First-principles data

At the RPBE on rescaled r2SCAN geometries level, a freestanding [111]-oriented nanowire, 0.45 nm in diameter, of triniobium aluminide (Nb3Al) in Pm-3n (Al2Nb6 per period, 8 atoms in total) (remark: not checked against measurements; partly reconstructed from the ideal cut) shows an excess energy with respect to bulk at 0 K of 2.029 eV/atom and an excess energy per unit nominal surface area at 0 K of 2.03 J/m2.